Crystal  Symmetry  Functional  Remark  Mixing energy relative to ScAuSn and ScAuZn in the P-62m structure [meV per atom]
Sc3Au3Zn2Sn  Amm2  optB88-vdW  doubtful: it includes the strain energy of another functional's geometry  -34.54